Computed values

At the r2SCAN level, a sheet of beta-technetium trichloride (layer count 3) shows a density of states within about 0.2 eV of the Fermi level of 0.790 states/eV per atom.

At the vdW-DF3-opt1 level, the (100) surface of Ti2Co2Cu in P4/mbm (13.3 Å film) shows a density of states within about 0.2 eV of the Fermi level of 0.888 states/eV per atom.

At the r2SCAN level, a (111)-oriented surface of RuRh3 intermetallic in Pm-3m (8.7 Å thick film) (remark: doubtful) shows a density of states within about 0.2 eV of the Fermi level of 1.327 states/eV per atom.

At the HSE06 level, the point defect V_{Cu}^0 (site 1 of 3) in ScCu9In2 intermetallic in C2/m (36 atoms per supercell) shows a density of states within about 0.4 eV of the Fermi level of 0.392 states/eV per atom.

According to PBEsol, Ga substituting for Tl in AgCuTl2Cl6 in I4/mmm (1 in 8) has a lattice constant a of 6.862 Å and a lattice constant c of 9.756 Å.

According to HSE06, the point defect Au_{Cu} (site 5 of 5) in AgCu7 intermetallic in P2/m (1 out of 28) (remark: doubtful: it includes the strain energy of another functional's geometry) has a substitution energy of -0.3 eV.

According to r2SCAN, a (11-20)-oriented surface of lanthanum aluminum selenide La2Al2Se in R-3m (8.7 Å thick film) has a surface energy of 1.2 J/m².

According to HSE06, FePdNi intermetallic in P-6m2 has a density of states within about 0.4 eV of the Fermi level of 0.328 states/eV per atom, a spin polarisation near the Fermi level of -37.40 % and a largest spin moment on one atom of 3.425 μB.

According to PBEsol, V4Cu3Ni intermetallic in Fmm2 has a calculated band gap of 0.0 eV.

According to HISS, the (001) surface of MgAg3ZnGa in P21/m (8.9 Å film) has a density of states within about 0.2 eV of the Fermi level of 0.223 states/eV per atom.

According to rev-vdW-DF2, a (010)-oriented surface of potassium beryllium oxide K2BeO2 in P2_1/c (11.5 Å thick film) has an electron affinity of 2.0 eV.

At the HISS level, a (100) film of InGa3 (about 8 Å thick ({110} on the underlying tetragonal axes), with Zn for the outermost Ga) shows a work function of 4.3 eV.

At the SCAN+rVV10 level, the point defect Ba_{K} in potassium lithium scandium chloride K2LiScCl6 in I4/m (1 out of 10) (remark: doubtful: it includes the strain energy of another functional's geometry) shows a substitution energy of -0.6 eV.

According to r²SCAN+D3(BJ), the point defect Cu_{Ge} in germanium disulfide in P4_2/nmc (1 out of 8) (remark: doubtful: the moment doesn't fit the electron count, so bands are partly filled on this k-mesh) has a net spin moment of the cell of 1.444 μB and a largest spin moment on one atom of 0.226 μB.

According to PBEsol, the calcium tungsten nitride Ca2W2N5 in C2/m has a density of states within about 0.2 eV of the Fermi level of 0.187 states/eV per atom.

According to LDA, the point defect In_{Zn} (site 2 of 2) in Rh3Zn intermetallic in R-3m (1 out of 9) has a density of states within about 0.4 eV of the Fermi level of 1.194 states/eV per atom.